low quartz (silicon(IV) oxide), C_O-Mg_Si complex, charge +1, C1 symmetry, local vibrational mode: the only one, mainly a stretch of O-C by r²SCAN (remark: its lab check passed, but had no case like this; may lie within the host's longitudinal optical band) => ν_harm 1268 cm⁻¹, vibrational wavenumber in the harmonic approximation using a cell with 72 sites and a single k point 1288 cm⁻¹, harmonic frequency with ¹³C substituted for ¹²C at the defect C atom 1249 cm⁻¹, ¹⁸O-labelled mode wavenumber in the harmonic approximation (label replacing one ¹⁶O at 1.35 Å from the C of the defect) 1245 cm⁻¹
clean Si0.25Ge0.75(001)-2×1, band of the Si-H stretch of SiH bonded to two Ge and Si (one mode per cell) at the reacting site after the step SiH4(g) → SiH3* + H* (at the two atoms of one dimer (bare Si and bare Si)), 2.5 nm² per periodic cell by r²SCAN+rVV10 (remark: the product may have lower forms) => ν̃_harm 2152 cm⁻¹, Morse estimate of the anharmonic vibrational wave number 2071 cm⁻¹, harmonic wavenumber after deuteration (H → D) 1548 cm⁻¹
hexagonal lanthanum sesquioxide (space group P-3m1, No. 164), Ge_La-N_O complex, charge +2, at a 4-fold site of O, C1 symmetry, local vibrational mode: the highest of 3 found about its light atoms, an asymmetric O-N-Ge stretch by PBEsol at r²SCAN's lattice (remark: its lab check passed, but had no case like this; further local modes may be missing) => ν_harm 802 cm⁻¹
Ge(100)-(2×1), with one OH and one H on each dimer, and every OH on the same side of the row, gain peak (mostly the Ge-H stretch of GeH bonded to three Ge) in the infrared difference spectrum (after less before, reacting groups only, field normal to the surface, 20 cm-1 line width) of the step O-H* + Hf(NMe2)4 → O-Hf(NMe2)3* + HNMe2, 1.3 nm² cell by r²SCAN+rVV10 (remark: the product may have lower forms) => ν̃_harm 2091 cm⁻¹
H–Si(111) (one Si–H bond per surface Si), gain peak (mostly the rock of CH3 bonded to N; the higher in wavenumber of 2 such) in the infrared difference spectrum (after less before, reacting groups only, field normal to the surface, 20 cm-1 line width) of the step Si-H* + Hf(NEtMe)4 → Si-Hf(NEtMe)3* + HNEtMe, 1.2 nm² per periodic cell by r²SCAN+rVV10 (remark: the product may have lower forms) => ν̃_harm 1239 cm⁻¹
β-Si3N4(0001) with NH2 and NH coverages of 6.0 and 6.0 nm⁻², band of the rock of CH3 bonded to N (mixed with the antisymmetric deformation of CH3 bonded to N; the highest in wavenumber of 3 such; 2 modes per cell) at the reacting site after the step N-H* + SiMe2(NMe2)2 → N-SiMe(NMe2)2* + CH4, 1.5 nm² per periodic cell by rev-vdW-DF2 (remark: such values missed their lab check in r2SCAN+rVV10; the product may have lower forms) => intensity-weighted average harmonic wavenumber 1263 cm⁻¹
clean (0001) face of α-phase Al2O3, gain peak (mostly the C-H stretch of CH3 bonded to N; the highest in wavenumber of 3 such) in the infrared difference spectrum (after less before, reacting groups only, field normal to the surface, 20 cm-1 line width) of the step SiMe3(NMe2) → SiMe3* + NMe2*, 1.4 nm² per periodic cell by r²SCAN+rVV10 (remark: such values missed their lab check in r2SCAN+rVV10; the product may have lower forms) => ν̃_harm 3048 cm⁻¹
gaseous AuCl(N2)⁻, doublet, in loosely held pieces, anion of: chloro(dinitrogen)gold by ωB97X-D3(BJ) => harmonic frequency 1 of 6 (lowest to highest) 25 cm⁻¹, harmonic frequency 2 of 6 (lowest to highest) 39 cm⁻¹, harmonic frequency 3 of 6 (lowest to highest) 55 cm⁻¹, harmonic frequency 4 of 6 (lowest to highest) 72 cm⁻¹, harmonic frequency 5 of 6 (lowest to highest) 242 cm⁻¹, harmonic frequency 6 of 6 (lowest to highest) 2497 cm⁻¹
gaseous POCl, name: chlorooxophosphorus by ωB97X-D3(BJ) => harmonic frequency 1 of 3 (lowest to highest) 320 cm⁻¹, harmonic frequency 2 of 3 (lowest to highest) 525 cm⁻¹, harmonic frequency 3 of 3 (lowest to highest) 1334 cm⁻¹
4H-SiC (space group P63mc), O on C's site next to interstitial O, 4H polytype, charge +2, Cs symmetry, local vibrational mode: the 2nd highest of 2, in a phonon gap by r²SCAN (remark: its lab check passed, but had no case like this) => ν_harm 651 cm⁻¹
sinoite (disilicon dinitride oxide), N_O-H_i complex, charge 0, Cs symmetry, local vibrational mode: the 2nd highest of 2, a bend or wag of H across its bond to N by HSE06 at r²SCAN's lattice (remark: may lie within the host's longitudinal optical band) => ν_harm 1256 cm⁻¹
gaseous TaCl2, name: tantalum dichloride by ωB97X-D3(BJ) (remark: a ground state's spin is unsure) => harmonic frequency 1 of 4 (lowest to highest) 23 cm⁻¹, harmonic frequency 2 of 4 (lowest to highest) 25 cm⁻¹, harmonic frequency 3 of 4 (lowest to highest) 382 cm⁻¹, harmonic frequency 4 of 4 (lowest to highest) 398 cm⁻¹